When the band of the bend of OH bonded to Hf (one mode per cell) at the reacting site after the step Hf-O-H* + ZnEt2 → Hf-O-ZnEt* + C2H6 (earlier: HfCl4 binds at O-H and loses Cl as HCl, then H2O replaces the grafted group's Cl with OH, releasing HCl (three times)) on alpha-cristobalite SiO2 (101) surface carrying 4.9 × 10¹⁴ single silanols/cm² (1.6 nm² cell) is calculated with r2SCAN+rVV10 (remark: not checked against measurements; the product may have lower forms; less sure, as it couples to atoms that were held), the out-of-plane IR intensity per cell is 20 km/mol.